First-principles data

HSE06 hybrid DFT predicts that defect complex of an oxygen vacancy and an added fluorine atom near the a-SiO$_2$/a-InGaZnO$_4$ heterointerface (0.1 Å into the amorphous SiO2 from interface 2) (remark: one site in one model; shallow levels aren't counted) has a q for E$_{VBM}$ ≤ E$_F$ ≤ E$_{CBM}$ in a-InGaZnO$_4$ of 1 e.